HSE run on FeMnGe (P31m), germanium-site aluminum (Al_Ge) (next to 6 Fe and 3 Mn), substitution level 1/9 (remark: doubtful: it relaxed to a cell whose proportions differ from the given one's by over 8%) finished: density of states within about 0.4 eV of the Fermi level = 0.335 states/eV per atom, spin polarisation near the Fermi level = -8.69 %, net spin moment of the cell = 57.6 μB, largest spin moment on one atom = 4.030 μB
GGA-PBEsol run on PtPd5Cu6 (Cmmm) finished: density of states within about 0.4 eV of the Fermi level = 1.123 states/eV per atom, shear modulus (Hill average) = 51.53 GPa, Young's modulus (Hill average) = 141.9 GPa, Poisson's ratio (Hill average) = 0.377, longitudinal speed of sound in a polycrystal = 4.702 km/s, transverse speed of sound in a polycrystal = 2.092 km/s
HSE03 run on Cu₄Ca₃ (R3̄), neutral interstitial calcium (Caᵢ), 28-atom supercell (remark: doubtful: the cell, or its vacuum, may be too small for this result) finished: density of states within about 0.4 eV of the Fermi level = 0.441 states/eV per atom
r2SCAN+D3(BJ) run on ReW₂Mo₂S₉Te (Cm) finished: density of states within about 0.4 eV of the Fermi level = 0.296 states/eV per atom, spin polarisation near the Fermi level = 18.00 %, largest spin moment on one atom = 0.533 μB, energy of mixing from Mo4ReS9Te and W4ReS9Te in the Cm structure = 0.539 meV/atom
HISS run on InIrO₄ (P2/c) (remark: doubtful: a missing or small moment may come from starting with too little spin, or none) finished: density of states within about 0.4 eV of the Fermi level = 0.018 states/eV per atom
HISS run on Sr2AgCu3As4 (P-4m2), neutral As vacancy (site 2 of 3), 30-atom cell finished: density of states within about 0.4 eV of the Fermi level = 0.258 states/eV per atom
optB88-vdW run on PdY₂Ca (P4/mmm), neutral palladium vacancy defect (Vac_Pd), 32-atom supercell finished: density of states within about 0.4 eV of the Fermi level = 1.200 states/eV per atom
r2SCAN+SOC run on Ti₅Ge₂Bi (Fmmm), germanium-site arsenic (As_Ge), substitution level 1/8 finished: density of states within about 0.4 eV of the Fermi level = 0.924 states/eV per atom
GFN1-xTB (tight binding) run on Nb2S (P4/nmm) (remark: doubtful: it relaxed to a cell whose proportions differ from the given one's by over 8%) finished: density of states within about 0.4 eV of the Fermi level = 1.677 states/eV per atom
GGA-PBEsol run on Ni₄RhTa (F4̄3m) finished: density of states within about 0.4 eV of the Fermi level = 1.148 states/eV per atom, shear modulus (Hill average) = 125.3 GPa, Young's modulus (Hill average) = 324.3 GPa, elastic constant C11 = 424.1 GPa, elastic constant C12 = 182.2 GPa, elastic constant C44 = 128.3 GPa
r²SCAN run on Ni₃RuLa₂Si₄ (P4̄m2), ruthenium-site palladium (Pd_Ru), substitution level 1/4 finished: density of states within about 0.4 eV of the Fermi level = 0.491 states/eV per atom
TM run on Sn₂CdPbTe₄ (Imma) (remark: doubtful) finished: density of states within about 0.4 eV of the Fermi level = 0.167 states/eV per atom
GGA-PBEsol run on Zr3Fe2Si3 (Cmcm), Ge substituting for Si (next to 2 Fe and 7 Zr), 1 in 18 finished: density of states within about 0.4 eV of the Fermi level = 0.830 states/eV per atom
r²SCAN run on La3Co2Sn7 (P2/m), neutral O interstitial, 24-atom cell finished: density of states within about 0.4 eV of the Fermi level = 0.561 states/eV per atom
BEEF-vdW run on Sc₂N (R3̄m), neutral nitrogen vacancy defect (Vac_N) (site 2 of 2), 24-atom supercell finished: density of states within about 0.4 eV of the Fermi level = 0.948 states/eV per atom
r2SCAN+SOC run on Al₄Zn₃La₂Mg (P4̄m2) finished: density of states within about 0.4 eV of the Fermi level = 0.312 states/eV per atom
GGA-PBEsol run on Pd₃RuSc₄ (P4/mmm) finished: density of states within about 0.4 eV of the Fermi level = 0.548 states/eV per atom
vdW-DF-cx run on CoLaO₃ (Pnma), oxygen-site chlorine (Cl_O) (site 1 of 2), 4.17% Cl doping finished: density of states within about 0.4 eV of the Fermi level = 0.651 states/eV per atom, spin polarisation near the Fermi level = -51.26 %, net spin moment of the cell = 9.725 μB, largest spin moment on one atom = 1.220 μB
GGA-PBEsol run on Pd₄Fe₁₀CrV (Cmmm) (remark: doubtful) finished: density of states within about 0.4 eV of the Fermi level = 0.981 states/eV per atom, spin polarisation near the Fermi level = -42.16 %, shear modulus (Hill average) = 74.17 GPa, Young's modulus (Hill average) = 197.8 GPa, highest zone-centre vibration of the computed cell = 315.3 cm⁻¹, largest spin moment on one atom = 2.342 μB
rev-vdW-DF2 run on AgSrSi (P6₃/mmc), neutral silver vacancy defect (Vac_Ag), 24-atom supercell finished: density of states within about 0.4 eV of the Fermi level = 0.742 states/eV per atom
r2SCAN+D4 run on AlB2-type MgB2 (P6/mmm), Lu substituting for Mg, 1 in 24 finished: density of states within about 0.4 eV of the Fermi level = 0.206 states/eV per atom
GGA-PBEsol run on Ni₅Co₅Fe₂ (C2/m), neutral iron antisite on the nickel site (Fe_Ni) (next to 5 Co, 3 Fe and 4 Ni), 36-atom supercell finished: density of states within about 0.4 eV of the Fermi level = 1.056 states/eV per atom, spin polarisation near the Fermi level = -54.03 %, net spin moment of the cell = 51.47 μB, largest spin moment on one atom = 2.673 μB
GGA-PBEsol run on Nb3B2 (P4/mbm) finished: density of states within about 0.4 eV of the Fermi level = 0.319 states/eV per atom
HSE12s run on In₂ZnTi₉ (P4/mmm), neutral zinc antisite on the titanium site (Zn_Ti) (site 2 of 4), 24-atom supercell finished: density of states within about 0.4 eV of the Fermi level = 0.878 states/eV per atom
GGA-PBEsol run on SnBa₃N (Pm3̄m), neutral interstitial tin (Snᵢ), 40-atom supercell finished: density of states within about 0.4 eV of the Fermi level = 0.760 states/eV per atom
r2SCAN+D3(BJ) run on Ta₃S₂ (I4/mmm) (remark: doubtful) finished: density of states within about 0.4 eV of the Fermi level = 0.511 states/eV per atom
r2SCAN+SOC run on Bi₂PtSe (R3̄m), neutral selenium vacancy defect (Vac_Se), 28-atom supercell finished: density of states within about 0.4 eV of the Fermi level = 0.516 states/eV per atom
HSE run on GaIn₃Te₄ (Cmmm) finished: density of states within about 0.4 eV of the Fermi level = 0.378 states/eV per atom
r²SCAN run on Ni₅SiAs (P4/mmm) finished: density of states within about 0.4 eV of the Fermi level = 0.521 states/eV per atom
HLE17 run on 1T-TiSe₂, titanium-site rhenium (Re_Ti), 25% Re doping finished: density of states within about 0.4 eV of the Fermi level = 0.608 states/eV per atom
HSE run on GaBPSb (Cm), phosphorus-site silicon (Si_P) (next to 1 B), substitution level 1/6 finished: density of states within about 0.4 eV of the Fermi level = 0.096 states/eV per atom
GGA-PBEsol run on D0c AlPt₃, aluminum-site gallium (Ga_Al), substitution level 1/8 finished: density of states within about 0.4 eV of the Fermi level = 0.520 states/eV per atom